Within rev-vdW-DF2, the (100) face of MgPdGa in I4mm (t_film = 8.1 Å) (remark: doubtful: it includes the strain energy of another functional's geometry) is found to have a surface energy σ of 1.4 J/m2.
Within DFT-PBEsol, the (100) face of LaAu2In2 in I4/mmm (t_film = 8.7 Å) is found to have a surface energy σ of 1.0 J/m2.
Within DFT-PBEsol, the (100) face of ZrS in P4/nmm (t_film = 8.9 Å) is found to have a surface energy σ of 1.4 J/m2.
The (001) face of BiInO3 in Pnma (t_film = 5.6 Å) was studied in MACE-MPA-0 (machine-learned potential), where its surface energy σ equals 0.5 J/m2.
Within r²SCAN+SOC, the (110) surface of Mg2Hf2Ti in I4/mmm (8.5 Å film) (remark: doubtful: it includes the strain energy of another functional's geometry) is found to have a surface energy σ of 1.5 J/m2.
Within r²SCAN+D3(BJ)-ATM, the (10-10) face of Mg2IrAl3 in P6_3/mmc (t_film = 13.6 Å) is found to have a surface energy σ of 1.2 J/m2.
Within hybrid DFT (HSE06), the (110) surface of Co4PdNi in Amm2 (6.4 Å film) (remark: doubtful: it includes the strain energy of another functional's geometry) is found to have a surface energy σ of 1.3 J/m2.
The (100) surface of Sr4BiBr5 in C2/m (9.2 Å film) was studied in DFT (LDA) (remark: doubtful: it includes the strain energy of another functional's geometry), where its surface energy σ equals 0.2 J/m2.
Within hybrid DFT (HSE06), the (110) face of Sc3ZnAl2 in P4/mmm (t_film = 7.0 Å) (remark: doubtful: it includes the strain energy of another functional's geometry) is found to have a surface energy σ of 1.4 J/m2.
The (11-20) face of Sr2PdCuAs2 in P-6m2 (t_film = 6.3 Å) was studied in DFT (r2SCAN), where its surface energy σ equals 1.0 J/m2.
The (11-20) surface of RuNi in P3m1 (7.9 Å film) was studied in r²SCAN+rVV10, where its surface energy σ equals 3.3 J/m2.
The (110) face of Y2AgSe in Cmcm (t_film = 11.7 Å) was studied in optPBE-vdW (remark: doubtful: it includes the strain energy of another functional's geometry), where its surface energy σ equals 1.2 J/m2.
Within SevenNet-0 (machine-learned potential), the (110) surface of GdNbO4 in C2/c (9.6 Å film) is found to have a surface energy σ of 1.0 J/m2.
Within DFT (r2SCAN), the (10-10) face of Ti3W3Al2 in R32 (t_film = 10.2 Å) is found to have a surface energy σ of 2.4 J/m2.
Within DFT-PBEsol, the (11-20) surface of BaZn2Al in R-3m (4.4 Å film) is found to have a surface energy σ of 0.8 J/m2.
Within DFT (r2SCAN), the (001) face of Sc2Se3 in Fddd (t_film = 17.1 Å) is found to have a surface energy σ of 0.5 J/m2.
Within DFT (r2SCAN), the (101) surface of Mg2Pt4Pd2B in I4/mmm (18.6 Å film) is found to have a surface energy σ of 1.7 J/m2.
Within DFT (r2SCAN), the (10-10) surface of Au7Ag2 in P-31m (8.6 Å film) is found to have a surface energy σ of 1.0 J/m2.
Within DFT (r2SCAN), the (001) face of CoS2Cl2 in C2/m (t_film = 13.9 Å) (remark: doubtful: a missing or small moment may come from starting with too little spin, or none) is found to have a surface energy σ of 0.4 J/m2.
Within HSE12s+SOC, the (001) face of LaCoC in P2_1/c (t_film = 11.1 Å) (remark: doubtful: it includes the strain energy of another functional's geometry) is found to have a surface energy σ of 1.2 J/m2.
The (100) surface of YbCr2Si2 in I4/mmm (7.4 Å film) was studied in mBEEF (remark: doubtful: it includes the strain energy of another functional's geometry), where its surface energy σ equals 1.2 J/m2.
The (110) surface of BiSO3F in P21/m (7.6 Å film) was studied in hybrid DFT (HSE06) (remark: doubtful: it includes the strain energy of another functional's geometry), where its surface energy σ equals 0.3 J/m2.
Within r²SCAN+rVV10, the (110) face of CoAgCu4 in P4mm (t_film = 7.3 Å) is found to have a surface energy σ of 1.8 J/m2.
Within MACE-MPA-0 (machine-learned potential), the (110) surface of inverse Heusler Mn2FeAl in F-43m (4.0 Å film) is found to have a surface energy σ of 1.9 J/m2.